DFT results

Q: What does optB86b-vdW on r2SCAN geometries give for vacancy-assisted iridium migration in cubic titanium(IV) carbide [Fm-3m] (on C's site, paired with a vacancy of C) (remark: not checked against measurements; activation energies built on it missed their lab check)?
A: The Em (3D) is 2.54 eV and the highest saddle-point energy for solute jumps, relative to the most stable solute–vacancy pair is 2.54 eV.

Task: estimate the PBEsol on r2SCAN geometries result for Pd migration by the vacancy mechanism in PtAl2 [Fm-3m] (on Al's site, paired with a vacancy of Al) (remark: not checked against measurements; activation energies built on it missed their lab check).
Answer: Em (3D) 1.50 eV and highest saddle-point energy for solute jumps, relative to the most stable solute–vacancy pair 1.50 eV

Task: estimate the optB86b-vdW on r2SCAN geometries result for Re migration by the vacancy mechanism in ZrB2 [P6/mmm] (on Zr's site, paired with a vacancy of Zr) (remark: not checked against measurements; activation energies built on it missed their lab check).
Answer: Em in the (001) plane 5.91 eV, upper bound on the migration barrier for three-dimensional diffusion 8.40 eV and highest saddle-point energy for solute jumps, relative to the most stable solute–vacancy pair 5.91 eV

Task: estimate the r²SCAN result for vacancy-assisted tantalum migration in tetragonal Ru2Al3 [I4/mmm] (on Al's site, paired with a vacancy of Al) (remark: not checked against measurements; a lower, disordered structure isn't counted; activation energies built on it missed their lab check).
Answer: Em in the (001) plane 1.53 eV, upper bound on the migration barrier for three-dimensional diffusion 4.11 eV and highest saddle-point energy for solute jumps, relative to the most stable solute–vacancy pair 1.53 eV

Task: estimate the r²SCAN result for diffusion of the pair of substitutional Zr and a vacancy on Si sites in bulk C11b WSi2 (remark: not checked against measurements).
Answer: migration energy 1.76 eV

Task: estimate the PBEsol on r2SCAN geometries result for vacancy-assisted iron migration in hexagonal Ti2AlN [P6_3/mmc] (on Al's site, paired with a vacancy of Al) (remark: not checked against measurements; activation energies built on it missed their lab check).
Answer: Em in the (001) plane 0.82 eV and highest saddle-point energy for solute jumps, relative to the most stable solute–vacancy pair 0.70 eV

Q: What does r²SCAN give for diffusion of the interstitial H along the coincidence interface of RuAl(110) with Si-terminated 3C-SiC(111) (matched at 13:20 surface cells, rotated by 16.1°, SiC strained by 0.8% and -1.3%) (remark: this method missed its lab check; an idealized interface)?
A: The [001] migration barrier is 0.95 eV, the [1-10] migration barrier is 0.95 eV, the minimum migration barrier over directions, relative to the bulk value is 0.76 eV and the migration barrier in the easiest direction minus the bulk's, plus the segregation energy is 0.05 eV.

Q: What does PBEsol on r2SCAN geometries give for vacancy-assisted indium migration in hexagonal niobium diboride [P6/mmm] (on Nb's site, paired with a vacancy of Nb) (remark: not checked against measurements; activation energies built on it missed their lab check)?
A: The Em in the (001) plane is 5.88 eV, the upper bound on the migration barrier for three-dimensional diffusion is 8.52 eV and the highest saddle-point energy for solute jumps, relative to the most stable solute–vacancy pair is 0.93 eV.

Q: What does PBEsol on r2SCAN geometries give for vacancy-assisted hafnium migration in tetragonal dititanium nitride [P4_2/mnm] (on Ti's site, paired with a vacancy of Ti) (remark: not checked against measurements; activation energies built on it missed their lab check)?
A: The migration barrier Em (∥ [001]) is 2.40 eV, the upper bound on the migration barrier for three-dimensional diffusion is 2.43 eV and the highest saddle-point energy for solute jumps, relative to the most stable solute–vacancy pair is 2.27 eV.

Q: What does RPBE on r2SCAN geometries give for Au migration by the vacancy mechanism in NiSi2 [Fm-3m] (on Si's site, paired with a vacancy of Si) (remark: not checked against measurements; activation energies built on it missed their lab check)?
A: The Em (3D) is 1.10 eV and the highest saddle-point energy for solute jumps, relative to the most stable solute–vacancy pair is 1.07 eV.

Q: What does optB86b-vdW on r2SCAN geometries give for vacancy-assisted rhodium migration in hexagonal titanium [P6_3/mmc] (on Ti's site, paired with a vacancy of Ti) (remark: not checked against measurements; a lower path may be missing)?
A: The Em (3D) is 0.67 eV and the highest saddle-point energy for solute jumps, relative to the most stable solute–vacancy pair is 0.67 eV.

Q: What does optB86b-vdW on r2SCAN geometries give for diffusion of interstitial platinum in tetragonal Ta4N3 [I4/mmm] (vacancy-ordered rock-salt structure) (remark: not checked against measurements; a lower path may be missing)?
A: The Em in the (001) plane is 4.12 eV, the upper bound on the migration barrier for three-dimensional diffusion is 4.51 eV and the dissolution energy of Pt at the rate-limiting saddle point (reference: bulk platinum) is 8.52 eV.